compound  symmetry  case  theory  remark  result
2H-aluminum nitride  -  Ge_{Al}-Sc_{Al}, charge -1  DFT (r2SCAN)  such values missed their lab check  initial-state N 1s binding-energy shift from the perfect crystal (one atom 2.0 Å from the defect's centre) -2.09 eV; initial-state N 1s binding-energy shift from the perfect crystal (one atom 2.3 Å from the defect's centre) -0.32 eV; initial-state N 1s binding-energy shift from the perfect crystal (mean over 2 atoms 2.6 Å from the defect's centre) -0.68 eV; initial-state N 1s binding-energy shift from the perfect crystal (mean over 2 atoms 3.0 Å from the defect's centre) 0.08 eV; initial-state N 1s binding-energy shift from the perfect crystal (one atom 3.4 Å from the defect's centre) -1.04 eV; initial-state N 1s binding-energy shift from the perfect crystal (mean over 2 atoms 4.2 Å from the defect's centre) -1.04 eV
zinc-blende boron nitride  -  Be_{B}-C_{B}, charge 0  DFT (r2SCAN)  such values missed their lab check  initial-state N 1s binding-energy shift from the perfect crystal (one atom 0.9 Å from the defect's centre) 0.24 eV; initial-state N 1s binding-energy shift from the perfect crystal (mean over 2 atoms 2.0 Å from the defect's centre) 1.27 eV; initial-state N 1s binding-energy shift from the perfect crystal (mean over 2 atoms 2.1 Å from the defect's centre) -1.17 eV; initial-state N 1s binding-energy shift from the perfect crystal (one atom 2.7 Å from the defect's centre) 1.30 eV; initial-state N 1s binding-energy shift from the perfect crystal (one atom 2.8 Å from the defect's centre) -1.24 eV
wurtzite GaN  P63mc  Ca on Ga's site next to S on N's site, charge 0  DFT (r2SCAN)  such values missed their lab check  initial-state N 1s binding-energy shift from the perfect crystal (mean over 3 atoms 2.6 Å from the defect's centre) -1.14 eV; initial-state N 1s binding-energy shift from the perfect crystal (one atom 3.8 Å from the defect's centre) 0.30 eV; initial-state N 1s binding-energy shift from the perfect crystal (mean over 3 atoms 4.3 Å from the defect's centre) 0.13 eV